Computed values

compound; space group; system; theory; remark; result
α-mercury sulfide; -; vacancy-mediated Hg self-diffusion, ion charge: 2, path: the easiest; r2SCAN+rVV10 on a learned potential's paths; -; activation energy for migration 0.58 eV
3C-silicon carbide; -; migration of the As_Si–Va_Si pair, 1+ charge state; r2SCAN meta-GGA; "With closed shells: In r2SCAN the search met a form with two or more host atoms on other elements' sites, 2.7 eV under the path's top; only the highest hops were relaxed with spin polarisation; At the saddle of hop 3, ⟨S²⟩ is above 1, so a quintet or higher spin is mixed in too; At the saddle of hop 3 the triplet is lower still, by 0.04 eV, so the defect may change its spin there; At the saddle of hop 2, ⟨S²⟩ is above 1, so a quintet or higher spin is mixed in too; At the saddle of hop 2, a fresh start with opposite moments came out 0.13 eV above the relaxed run, with a largest force of 0.38 eV/Å"; migration energy barrier E_mig (for transport at least along [1 0 0]) 5.64 eV
La2O3; P-3m1; Mg migration by the interstitial mechanism, hexagonal, charge +2; HSE06 hybrid DFT; -; E_mig within the (0 0 1) plane 0.65 eV
wurtzite beryllium oxide; -; migration of the F_O–Va_O pair, 1+ charge state; r2SCAN meta-GGA; only the highest hops were relaxed with spin polarisation; migration energy barrier E_mig (for transport at least along [1 2 0]) 4.62 eV
hexagonal boron nitride; -; migration of the O_N–Va_N pair, 2+ charge state; r2SCAN meta-GGA; "The guest and the vacancy have formal charges of one sign, so they may repel, and be kept together only by the definition; only the highest hops were relaxed with spin polarisation"; migration energy barrier E_mig (for transport at least along [1 0 0]) 5.36 eV